First-principles data

a 4-layer stack of GaS in AbbA BccB CaaC AccA stacking (sites lettered from the bottom, anions in capitals) was studied in HSE06 on r²SCAN+rVV10 geometries (remark: not checked against measurements), where its change in average atomic-site electrostatic potential from layer 1 to layer 2 (numbered from the bottom up) equals 0.0 mV, its change in average atomic-site electrostatic potential from layer 2 to layer 3 (numbered from the bottom up) equals -6.7 mV and its change in average atomic-site electrostatic potential from layer 3 to layer 4 (numbered from the bottom up) equals -7.0 mV.
a 6-layer WSe2 film with layer sequence AbA CaC AbA BcB CaC AbA (stacking sequence read from the bottom up, capital letters denote anions) was studied in HSE06 on r²SCAN+rVV10 geometries (remark: not checked against measurements), where its change in average atomic-site electrostatic potential from layer 1 to layer 2 (numbered from the bottom up) equals 51.3 mV, its change in average atomic-site electrostatic potential from layer 2 to layer 3 (numbered from the bottom up) equals -45.0 mV, its change in average atomic-site electrostatic potential from layer 3 to layer 4 (numbered from the bottom up) equals -46.1 mV, its change in average atomic-site electrostatic potential from layer 4 to layer 5 (numbered from the bottom up) equals -46.2 mV and its change in average atomic-site electrostatic potential from layer 5 to layer 6 (numbered from the bottom up) equals -52.1 mV.